First-principles data

Ge5Si3 (Amm2, orthorhombic), neutral silicon interstitial (Si_{i}), 48-atom cell; HSE06; theoretical largest eigenvalue gap in the neighborhood of the Fermi level: 0.609 eV; theoretical E_LUMO − E_HOMO: 0.609 eV